DFT results

r2SCAN+rVV10 predicts that Hf(CO3)2 in P-1 has a magnetic moment of 0.00 μB per atom.

r2SCAN+rVV10 gives InGa3Sb4 in C2 a magnetic moment of 0.00 μB per atom.

r2SCAN predicts that rhombohedral MnV3 in R-3m has a magnetic moment of 0.00 μB per atom.

r2SCAN gives Ba3CaGeN4 in Cc a magnetic moment of 0.00 μB per atom.

r2SCAN gives tetragonal FeMn2Ge in I-4m2 a magnetic moment of 0.39 μB per atom.

r2SCAN gives cubic MoCsN2 in Fd-3m a magnetic moment of 0.00 μB per atom.

r2SCAN predicts that Cs7(CN)Br6 in P1 has a magnetic moment of 0.00 μB per atom.

r2SCAN+rVV10 gives Au2WSiTe5 in P1 a magnetic moment of 0.00 μB per atom.

r2SCAN+U predicts that cubic InCu6O8 in Fm-3m (remark: the magnetic order is undecided) has a magnetic moment of 0.07 μB per atom.

r2SCAN+U predicts that monoclinic Mn8Er7O24 in Pm (remark: 4f moments left out) has a magnetic moment of 0.74 μB per atom.

r2SCAN gives Mn4BeAlB4 in Pmmm a magnetic moment of 0.00 μB per atom.

r2SCAN predicts that cubic Co2VLi in Fm-3m has a magnetic moment of 0.00 μB per atom.

r2SCAN+U gives triclinic RuCoLaBaO6 in P-1 a magnetic moment of 0.00 μB per atom.

r2SCAN predicts that orthorhombic Bi4RhScBa3 in I212121 has a magnetic moment of 0.00 μB per atom.

r2SCAN gives cubic Be2P in Fm-3m a magnetic moment of 0.00 μB per atom.

r2SCAN predicts that triclinic WLaBa3As5 in P-1 has a magnetic moment of 0.00 μB per atom.

r2SCAN predicts that orthorhombic GaCoCr2 in Pmma has a magnetic moment of 0.01 μB per atom.

r2SCAN predicts that low-pressure magnesium boron nitride has a magnetic moment of 0.00 μB per atom.

r2SCAN predicts that kesterite copper zinc germanium sulfide has a magnetic moment of 0.00 μB per atom.

r2SCAN+rVV10 predicts that monoclinic GaAg3I4 in P21/m has a magnetic moment of 0.00 μB per atom.

r2SCAN predicts that MnTiN in P4/nmm has a magnetic moment of 0.00 μB per atom.

r2SCAN gives tetragonal cesium auride in I41md a magnetic moment of 0.00 μB per atom.

r2SCAN predicts that monoclinic UZnCaO5 in C2/c has a magnetic moment of 0.00 μB per atom.

r2SCAN+rVV10 gives triclinic MnGeS3 in P-1 a magnetic moment of 0.00 μB per atom.